Computed values

Within HISS, W on Ga's site with added H near the interface of amorphous SiO2 on amorphous InGaZnO4 (2.7 Å into the amorphous InGaZnO4 from interface 1) (remark: one site in one model; shallow levels aren't counted; the passivant doesn't stay bonded at the defect; includes a wider rearrangement of the stack; its depth differs with its charge) is found to have a lowest-formation-energy charge state across the whole amorphous InGaZnO4 band gap of 4 e.

O vacancy with 2 added Cl atoms near the amorphous Al2O3/amorphous InGaZnO4 interface (0.6 Å deep in a-Al2O3, measured from interface 1) was studied in TASK (remark: one site in one model; shallow levels aren't counted), where its lowest-formation-energy charge state across the whole amorphous InGaZnO4 band gap equals 0.00 e.